Simulation summary

Crystal & Method & Remark & μ$_{spin}$, net, at charge -1 [μB] & Nearest-neighbour Mo–B distance in charge state -1 [Å] & Bader charge of the Mo atom in charge state -1 [e] \\
\hline
an adatom of Mo on free-standing monolayer h-BN & HSE & such sites, shapes and spins missed their lab check & 5 & 4.18 & -0.71 \\